Computed values

* LaN4Sr (P4/mmm): r2SCAN energy given off on taking up solid Cu 0.00 eV per Cu atom, mass that the first step takes up as Cu 0.0 %
* MgN5Ti4 (I4/m): r2SCAN energy given off on taking up solid Cu 0.00 eV per Cu atom, mass that the first step takes up as Cu 0.0 %
* ScTi4N5 (C2/m): r2SCAN energy given off on taking up solid Cu 0.00 eV per Cu atom, mass that the first step takes up as Cu 0.0 %
* N2ScTa (P63/mmc): r2SCAN energy given off on taking up solid Cu 0.00 eV per Cu atom, mass that the first step takes up as Cu 0.0 %
* N3SrW (P1): r2SCAN energy given off on taking up solid Cu 0.00 eV per Cu atom, mass that the first step takes up as Cu 0.0 %
* Ba2HfO4 (I4/mmm): r2SCAN energy given off on taking up solid Cu 0.00 eV per Cu atom, mass that the first step takes up as Cu 0.0 %
* MgN2Ta (P63/mmc): r2SCAN energy given off on taking up solid Cu 0.00 eV per Cu atom, mass that the first step takes up as Cu 0.0 %